DFT results

An O atom (bonded to 2 Ga and 1 Zn at 1.83 to 1.99 Å) (the higher in coupling of 2 such) in amorphous InGaZnO4 of low density (4.75 g/cm³) (defect-free, quenched sample 4) was studied in r²SCAN with semicore states (remark: such values missed their lab check; a learned potential made the glass), where its quadrupole coupling C_Q of ¹⁷O equals 5.17 MHz.